Simulation summary

In3Ba4Si (Pmm2) by DFT (r2SCAN) → ΔH_f -0.53 eV per atom